Computed values

* HfMo2O8 (space group P-3m1), sheet, 2 layers thick: LAK electron affinity 5.32 eV
* Au4In3Sn3Sb2 (space group Cm): HSEsol density of states N(E) averaged over approximately EF ± 0.4 eV 0.344 states/eV per atom
* MgFe2O4 (space group P2/m), Cd_Fe center, on 1 of 8 sublattice sites: DFT-PBEsol net spin magnetization integrated over the cell 4 Bohr magnetons, maximum spin magnetic moment on a single atom 3.371 Bohr magnetons
* BaRh2Zn2 (space group I4/mmm): HSE03 density of states N(E) averaged over approximately EF ± 0.4 eV 0.278 states/eV per atom
* Y2CrMoCSi2 (010) surface (space group Cm), thickness t = 5.6 Å: DFT-PBEsol total magnetic moment per atom 0.05 μB per atom
* CoAuSn4 (101) surface (space group P4/mmm), thickness t = 11.1 Å: DFT-HSE06 vacuum work function 4.31 eV
* SrPdZnGe2 (space group I-4m2), Pt_Pd center, on 1 of 5 sublattice sites: DFT-r2SCAN substitutional energy -0.17 eV
* Cd5S2SeTe2 (space group Cm): DFT-HSE06 calculated energy gap 1.29 eV
* Co4PdNi (space group P-6m2), (11-20) surface, 6.3 Å film: BEEF-vdW vacuum work function 4.74 eV
* LaPtNiAl (space group R3m): vdW-DF2 density of states N(E) averaged over approximately EF ± 0.4 eV 0.595 states/eV per atom
* Ti4Ni7AgAl4 (space group P-43m): DFT-HSE06 formation enthalpy -0.53 eV/atom
* Ag3SeF2 (010) surface (space group Immm), thickness t = 5.2 Å: HSE03+SOC calculated energy gap 0.00 eV
* Mn4Rh8Al3Si (space group Pm-3m): DFT-PBEsol density of states N(E) averaged over approximately EF ± 0.4 eV 0.457 states/eV per atom, spin polarisation of the electronic states near the Fermi level 75.76 %, maximum spin magnetic moment on a single atom 3.555 Bohr magnetons, MAE per atom (> 0 for easy axis) 0.000 meV atom⁻¹, magnetocrystalline anisotropy energy density (positive for an easy axis) 0.000 MJ/m³, atomic orbital magnetic moment (most magnetic element) 0.024 Bohr magnetons
* Nb5Pd4As4 (110) surface (space group I4/m), thickness t = 7.4 Å: DFT-HSE06 density of states N(E) averaged over approximately EF ± 0.2 eV 0.334 states/eV per atom
* VNbO4 (100) surface (space group P-42_1m), thickness t = 7.0 Å: DFT-PBEsol vacuum work function 5.24 eV
* Ba2La4As3N2 (101) surface (space group I4/mmm), thickness t = 4.8 Å: DFT-PBEsol density of states N(E) averaged over approximately EF ± 0.2 eV 0.591 states/eV per atom